{"formula": "surface reaction HCHO_ads → HCO_ads + H_ads on Rh(111) with 9.9 × 10¹⁴ cm⁻² of preadsorbed CO", "case": "1.01 nm² cell", "xc": "rev-vdW-DF2", "remark": "this method missed its lab check on clean surfaces' barriers; the barrier may be too high, as the path starts above the reactants' lowest state", "activation barrier from the adsorbed reactant [eV]": 0.55, "reverse activation barrier from the separately adsorbed products [eV]": 0.78, "energy of the transition state less that on the clean surface, both relative to the gas [eV]": 0.77}
{"formula": "reaction Ni(dmap)2* → Ni(CH3N(CH3)CH2C(CH3)O)(dmap)* + H* on Al/Ni-terminated NiAl(110) precovered with 11.0 H per nm²", "case": "1.64 nm² cell, dmap: 1-dimethylamino-2-propoxide", "xc": "r²SCAN+rVV10//rev-vdW-DF2", "remark": "the same calculation in rev-vdW-DF2 missed its lab check on clean surfaces' barriers; the saddle has no imaginary mode on a rigid slab", "activation barrier from the adsorbed reactant [eV]": 1.88, "energy of the transition state less that on the clean surface, both relative to the gas [eV]": 0.78}
{"formula": "the reaction AlI3* → AlI2* + I* on Al-terminated Ni2Al3(10-11)", "xc": "RPBE//rev-vdW-DF2", "remark": "it probably has a faster way to split", "activation barrier from the adsorbed reactant [eV]": 0.26, "energy of the transition state relative to the gas-phase reactant [eV]": -1.71}
{"formula": "elementary step Mo((CH₃)₃CN)2(N(CH₃)₂)2(ads) → Mo((CH₃)₃CN)2(CH₃NCH₂)(N(CH₃)₂)(ads) + H(ads) on CN-precovered Mo(110) (4.6 CN nm⁻²)", "case": "1.75 nm² cell", "xc": "RPBE//rev-vdW-DF2", "remark": "the surface itself rearranges; the layer rearranges into a higher form than its reference, and a lower one may exist; the reactant is unbound in this method, so this means little", "activation barrier from the adsorbed reactant [eV]": 0.60}